First-principles data

Within OFR2, YCu4P2(0 0 1) surface in P42/mnm, no. 136 (thickness t = 7.5 Å) is found to have an E_vac − E_F of 3.80 eV.
Within HSE06, TaMoO4(1 0 0) surface in Cmmm, no. 65 (thickness t = 13.9 Å) is found to have an E_vac − E_F of 4.15 eV.
MgZr3Co2(1 0 1) surface in P4/mmm, no. 123 (thickness t = 11.8 Å) was studied in HSE06 (remark: doubtful), where its E_vac − E_F equals 3.86 eV.
Zr4TiIn3(1 0 0) surface in I4/mmm, no. 139 (thickness t = 4.3 Å) was studied in PBEsol, where its E_vac − E_F equals 3.83 eV.
Within LDA, the (001) surface of layered perovskite Sr2RuO4 in I4/mmm (19.0 Å film) is found to have an E_vac − E_F of 2.75 eV.
RhCoCuAl3(0 1 0) surface in Amm2, no. 38 (thickness t = 10.4 Å) was studied in PBEsol, where its E_vac − E_F equals 4.81 eV.
Ti2Ni2CuAl5(1 0 0) surface in P4/mbm, no. 127 (thickness t = 8.7 Å) was studied in r2SCAN, where its E_vac − E_F equals 4.42 eV.
Within HSE06, a (001) film of VMo11 (about 13 Å thick ({110} on the underlying cubic axes), with W for the outermost Mo) is found to have an E_vac − E_F of 4.97 eV.
Within PBEsol, GdPd2Si(1 0 0) surface in Pnma, no. 62 (thickness t = 3.7 Å) is found to have an E_vac − E_F of 2.60 eV.
Ni2CuSn4(0001) surface in R-3m, no. 166 (thickness t = 8.6 Å) was studied in HSE12s, where its E_vac − E_F equals 4.27 eV.
Ru3Co2Ni2(0 1 0) surface in Cm, no. 8 (thickness t = 5.1 Å) was studied in r2SCAN (remark: doubtful), where its E_vac − E_F equals 4.43 eV.
MoBiO4(0 1 0) surface in Pnc2, no. 30 (thickness t = 5.4 Å) was studied in r2SCAN+SOC, where its E_vac − E_F equals 4.44 eV.
Hf2Pt2InSb(1 1 0) surface in I-42d, no. 122 (thickness t = 8.9 Å) was studied in r2SCAN, where its E_vac − E_F equals 4.29 eV.
Within BEEF-vdW, a (010) film of MgZrNi2 (about 10 Å thick (on the ordered crystal's own axes)) is found to have an E_vac − E_F of 3.96 eV.
Within AM05, LuCuIn(10-10) surface in P-62m, no. 189 (thickness t = 6.3 Å) is found to have an E_vac − E_F of 2.87 eV.
Within r2SCAN, ZrTiN(0 1 0) surface in C2/m, no. 12 (thickness t = 9.5 Å) is found to have an E_vac − E_F of 3.14 eV.